[HSE06 (relaxed in HSE06) + transition-state theory with r²SCAN prefactors] H at an interstitial site in amorphous In-Ga-Zn oxide (In:Ga:Zn = 2:1:1 at. ratio), N = 171 atoms, sample 1 (remark: a learned potential made the glass; the activation energy is too high, to judge by measurements): log10 of the pre-exponential factor of the diffusion coefficient in cm²/s, q = +1, from 100 to 400 °C = -1.3
[r2SCAN] amorphous indium gallium zinc oxide with an atomic ratio of In:Ga:Zn = 2:1:2, O atom (bonded to 1 In and 2 Zn; 1.64 Å from the defect) at interstitial H (charge +1; as a hydroxyl; nearest metals Zn at 2.5 Å, In at 2.6 Å, In at 2.7 Å, Zn at 2.9 Å and In at 3.1 Å) (remark: not checked against measurements; a learned potential made the glass; without the cell's charged background, about 0.2 eV higher per unit of positive charge; with the core hole its sign may differ): initial-state O 1s core-level shift (CLS) from the mean O binding energy in the defect-free film = -0.42 eV, O 1s BE shift (initial state only, same atom, defective minus pristine) = 0.15 eV